Calculated properties

Compound, Symmetry, System, Method, Result, observed
CaCdGeSe3, P-6, -, DFT-PBE, density 4.711 g/cm³; mean distance to the nearest neighbour 2.707 Å; lattice constant a 7.037 Å; lattice constant c 3.797 Å; mean distance from the Cd site to its 6 nearest neighbours 2.877 Å, -
Hf3NbS8, P-4m2, -, DFT-PBE, density 6.132 g/cm³; mean distance to the nearest neighbour 2.517 Å; lattice constant a 4.349 Å; lattice constant c 12.67 Å; mean distance from the Nb site to its 4 nearest neighbours 2.490 Å, -
monoclinic indium digermanate, -, "biaxial ε∥ = +2.4%, (010) plane", HSE06@PBE, calculated smallest direct gap 3.281 eV, unstrained In2Ge2O7 (C2/m): band gap = 4.43 eV
W2TeO9, Cmmm, -, DFT-PBE, longest distance from O to its first shell of neighbours 1.929 Å, -